{"compound": "NaOH", "space_group": "C2/c", "method": "GGA-PBE", "formation energy from the elements [eV per atom]": -1.3, "experimental value": "NaOH (Cmcm): formation enthalpy = -425.61 kJ/mol (298.15 K)"}
{"compound": "Zr5GaSn3", "space_group": "P6_3/mcm", "method": "r²SCAN", "formation energy from the elements [eV per atom]": -0.7}
{"compound": "K2La3Te4", "space_group": "P-3m1", "method": "r²SCAN+rVV10", "formation energy from the elements [eV per atom]": -1.6}
{"compound": "Cr2TaNbO8", "space_group": "P2", "method": "r²SCAN", "formation energy from the elements [eV per atom]": -2.8}
{"compound": "vanadium dioxide (VO2)", "space_group": "Pbcn", "system": "treated as non-magnetic", "method": "r²SCAN", "formation energy from the elements [eV per atom]": -2.5, "experimental value": "V2O4 (P21/c): formation enthalpy = -342 kcal/mol, or -2.47 eV/atom (298 K)"}
{"compound": "AgSn3SbTe5", "space_group": "P3m1", "method": "r²SCAN+rVV10", "formation energy from the elements [eV per atom]": -0.2}
{"compound": "ZrTaN2", "space_group": "P6_3/mmc", "method": "r²SCAN", "formation energy from the elements [eV per atom]": -1.5}
{"compound": "CNSeI", "space_group": "Pnma", "method": "r²SCAN", "formation energy from the elements [eV per atom]": 0.5}
{"compound": "Sc3Ni2CuAl3", "space_group": "P-6", "method": "r²SCAN", "formation energy from the elements [eV per atom]": -0.6}
{"compound": "AlSiS3", "space_group": "C2/m", "method": "r²SCANh", "formation energy from the elements [eV per atom]": -0.9}
{"compound": "BaCoS2", "space_group": "P2_1/m", "method": "r²SCAN", "formation energy from the elements [eV per atom]": -1.4}
{"compound": "CuMnFeS3", "space_group": "Cm", "method": "r²SCAN", "formation energy from the elements [eV per atom]": -0.7}